First-principles data

At the PET-OMat-S (machine-learned potential) level, Ba3CaSr2Fe2O12 (P-4) (remark: doubtful: the cell and its end members may not have kept one structure) shows an E$_{mix}$ (ref. Ba$_{2}$SrFeO$_{6}$ and Ca$_{2}$SrFeO$_{6}$, both I4/m) of 24.76 meV per atom.